First-principles data

When the (100) surface of Sn5Se5S [C2/m] (12.2 Å film) is calculated with r2SCAN-L, the WF is 5.15 eV.

When Ti2HfGeO8 [Pmm2] is calculated with SOGGA11-X, the computed maximum gap around the Fermi energy is 5.734 eV and the computed ε(lowest unoccupied) − ε(highest occupied) is 5.734 eV.

We ran r²SCAN on the point defect Bi_Sn in chalcopyrite SnZnAs2 (1 out of 8) and found that its ΔE_sub is 1.17 eV.

We ran r²SCAN on CoRuZrSc [P4mm] (remark: doubtful) and found that its total magnetic moment per atom is 0.11 μB per atom.

When Ag2MgBa3 [P4/mmm] is calculated with rev-vdW-DF2, the density of electronic states g(E) within roughly 0.4 eV on either side of the Fermi level is 0.912 states/eV per atom.

When Al5NiLa3 [P-62m] is calculated with HSE, the density of electronic states g(E) within roughly 0.4 eV on either side of the Fermi level is 0.442 states/eV per atom, the shear modulus (VRH average) is 43.01 GPa, the VRH Young's modulus is 106.6 GPa, the C11 is 109.1 GPa, the C12 is 41.76 GPa and the C13 is 50.84 GPa.

We ran HSE on the point defect Zn_Pd (12-fold site) in InPd5Ge [P4/mmm] (1 out of 20) and found that its density of electronic states g(E) within roughly 0.4 eV on either side of the Fermi level is 0.174 states/eV per atom.

We ran HSE on the (10-10) facet of Sn2HfMg [R-3m] (film thickness 5.7 Å) (remark: doubtful: it includes the strain energy of another functional's geometry) and found that its specific surface energy is 0.89 J/m^2.

We ran r²SCAN on MgSnPb3Se5 [Cm] and found that its cell volume per atom is 27.4 Å³ per atom.

We ran HSE on a film, in (111) orientation, of In8ZnAg3 (approximately 11 Å thick, with Sn on the outermost In sites) and found that its computed band-gap energy is 0.00 eV.

We ran r2SCAN+D3(BJ)-ATM on the point defect Mg_Cu in TaCuSrS4 [P2_1/m] (1 out of 4) (remark: doubtful: it relaxed to a cell whose proportions differ from the given one's by over 8%) and found that its ΔE_sub is -0.60 eV.

When the point defect Pd_Ni (site 1 of 5) in GaNi14V [P4/mmm] (1 out of 28) is calculated with SevenNet-l3i5 (machine-learned potential), the ΔE_sub is 0.13 eV.

We ran GGA-PBEsol on Li2TlAsSe4 [I-42m] (remark: doubtful) and found that its static k value is 16.0.

When the (100) facet of ScCaSe2 [P4/nmm] (film thickness 9.9 Å) is calculated with vdW-DF3-opt2, the WF is 3.16 eV.

We ran r²SCAN on Co3Rh2Ru2 [R3m] and found that its density of electronic states g(E) within roughly 0.2 eV on either side of the Fermi level is 1.045 states/eV per atom, its spin polarization ratio near the Fermi energy is -30.30 % and its highest spin moment of any atom is 2.134 μ_B.

When a substitutional vanadium impurity at the Ti site in Al5Ti2 [I4/mmm] (1 out of 10) is calculated with GGA-PBEsol, the density of electronic states g(E) within roughly 0.4 eV on either side of the Fermi level is 0.693 states/eV per atom.

We ran HSE on BeCu3Se2Te2 [C2] and found that its computed band-gap energy is 0.00 eV.

We ran DFT-LDA on the (001) facet of CuAg [Cmmm] (film thickness 12.4 Å) and found that its WF is 4.30 eV.

We ran GGA-PBEsol on the (010) facet of Sn4Au2Pd [C2/m] (film thickness 4.2 Å) and found that its WF is 4.57 eV.

When a neutral Ru-on-Zr antisite (7-fold site) in Zr5RuSb3 [P63/mcm] (36-atom cell) is calculated with optB88-vdW, the density of electronic states g(E) within roughly 0.4 eV on either side of the Fermi level is 0.668 states/eV per atom.

When Mo3SiGe5 [C2] is calculated with MACE-MPA-0 (machine-learned potential), the cell volume per atom is 15.1 Å³ per atom.

We ran MACE-MPA-0 (machine-learned potential) on the neutral point defect As_Pb (3-fold site) in Pb2AsI [R3m] (28-atom supercell, elemental reference states) and found that its E_form is 0.86 eV.

When ordered Cd0.4Zn0.6S0.8Se0.2 [Imm2] is calculated with HSE, the a-axis lattice constant is 3.978 Å, the b-axis lattice constant is 3.995 Å, the lattice parameter c is 28.54 Å, the D_calc is 4.601 g/cc, the mean nearest-neighbour distance is 2.413 Å and the smallest interatomic separation is 2.370 Å.

When the (010) facet of Ga4InNAs4 [Cm] (film thickness 7.8 Å) is calculated with HSE (remark: doubtful: it includes the strain energy of another functional's geometry), the specific surface energy is 0.45 J/m^2.

We ran r2SCAN-L on Ge substituting for Si (site 1 of 3) in Sr2Pt3GaSi4 [C222] (1 in 12) (remark: doubtful: it includes the strain energy of another functional's geometry) and found that its ΔE_sub is 0.27 eV.

When the (11-20) facet of AgPtRu2 [R3m] (film thickness 8.1 Å) is calculated with GGA-PBEsol, the specific surface energy is 2.44 J/m^2.

When the (110) surface of Ni4CuAl3 [P4/mmm] (4.1 Å film) is calculated with r²SCAN, the specific surface energy is 1.83 J/m^2.

We ran r2SCAN+SOC on the point defect Cd_Li in CaLi2Ge [Fm-3m] (1 out of 32) (remark: doubtful: it includes the strain energy of another functional's geometry) and found that its ΔE_sub is 1.20 eV.

When the (110) facet of AlIrSc2 [P4/mmm] (film thickness 7.0 Å) is calculated with BEEF-vdW, the computed band-gap energy is 0.00 eV.

When NiRu2Mo3 [P-6m2] is calculated with GGA-PBEsol, the cell volume per atom is 13.9 Å³ per atom.

We ran r²SCAN on the (100) facet of PdTa5 [Cmmm] (film thickness 6.9 Å) and found that its mean nearest-neighbour distance is 2.750 Å, its slab thickness d between the centres of the outermost atoms is 4.696 Å and its smallest interatomic separation is 2.665 Å.

When the (010) surface of BaIn2Ga [Amm2] (7.6 Å film) is calculated with r²SCAN, the specific surface energy is 0.52 J/m^2.